First-principles data

Formula & System & Method & Remark & CTL (0/-1) referenced to the VBM of single-layer WS$_2$ [eV] \\
\hline
terminal O atom attached to only one Hf near the a-HfO$_2$/monolayer WS$_2$ heterointerface & 2.0 Å into the a-HfO$_2$ from interface 1 & r2SCAN+rVV10 & one site in one model; a metastable level in HSE06; the same calculation in HSE06 missed its lab check & 0.21 \\